Formula & Space group & Case & Functional & Remark & m$_{e}$* [mₑ] \\
\hline
MgZnSi2O6 & R3 & - & RPBE & - & 0.38 \\
ordered Cd$_{0.25}$Zn$_{0.75}$O & Cm, No. 8 & - & PBE & - & 0.11 \\
beta-gallium monosulfide & P6$_{3}$/mmc, No. 194 & freestanding sheet, 2 ML & r²SCAN+D3(BJ)-ATM & - & 0.51 \\
ordered ZnSe$_{0.4}$Te$_{0.6}$ & R3m, No. 160 & - & PBEsol & - & 0.08 \\
hafnium(IV) silicate & Cmmm, No. 65 & - & PBE & - & 0.51 \\
InAlAsP & Cm & - & r2SCAN & - & 0.15 \\
alpha-germanium(II) selenide & - & - & PBE & - & 0.23 \\
AgAu3Hg4Te4I4 & Pm & - & PBEsol & - & 0.21 \\
2H-molybdenum(IV) telluride & P6$_{3}$/mmc, No. 194 & freestanding sheet, 2 ML & r²SCAN+rVV10 & doubtful & 0.53 \\
Ga2SeS & P63mc & sheet, 1 layer & r²SCAN+D3(BJ) & - & 0.46 \\
ScIn$_{2}$AlN$_{4}$ & Pmmm, No. 47 & - & r2SCAN & - & 0.16 \\
ZnInGaTe4 & I-4 & - & rSCAN & doubtful & 0.14 \\
Sn$_{2}$SiGeO$_{8}$ & P1, No. 1 & - & PBE & - & 0.60 \\
HfNiSi & F$\bar{4}$3m, No. 216 & - & RPBE & - & 0.63 \\
BaSrScNbO6 & P4/nmm & - & PBE & doubtful & 0.44 \\
Zn$_{3}$Cd$_{2}$S$_{4}$Se & Cm, No. 8 & - & PBE & - & 0.13 \\